- CCoIrMgRu (Pmmm, orthorhombic), (1,1) superlattice: BLYP mean density of states in a window of roughly ±0.4 eV centred on E_F 0.931 states/eV per atom
- Hf2HgN (P63/mmc, hexagonal): WC mean density of states in a window of roughly ±0.4 eV centred on E_F 0.360 states/eV per atom
- Cd5Y (Cmmm, orthorhombic): GGA-PBEsol mean density of states in a window of roughly ±0.4 eV centred on E_F 0.451 states/eV per atom
- MgCu2-type Al2Gd: PBEsol+SOC mean density of states in a window of roughly ±0.4 eV centred on E_F 0.690 states/eV per atom, maximum atom-resolved spin moment 6.879 μB, max. abs. orbital moment on a single atom 0.034 μB
- MnFeCo2Ge2 (Pmc21), 1 + 1 superlattice: GGA-PBEsol mean density of states in a window of roughly ±0.4 eV centred on E_F 0.828 states/eV per atom, degree of spin polarisation around E_F -39.00 %, maximum atom-resolved spin moment 2.951 μB
- CdHgSe2Sn2 (Pccm, orthorhombic), (1,1) superlattice: r²SCAN (remark: doubtful: the k-mesh, or the interpolation on it, may be too coarse) mean density of states in a window of roughly ±0.4 eV centred on E_F 0.163 states/eV per atom
- CuLaSi (P63/mmc, hexagonal): r²SCAN mean density of states in a window of roughly ±0.4 eV centred on E_F 0.521 states/eV per atom, Hill-averaged shear modulus G_H 47.71 GPa, E_Hill 120.9 GPa, C11 163.6 GPa, C12 44.20 GPa, C13 63.76 GPa
- AlCuPd2 (P4/mmm, tetragonal), (1,1) superlattice: LDA (VWN) mean density of states in a window of roughly ±0.4 eV centred on E_F 0.210 states/eV per atom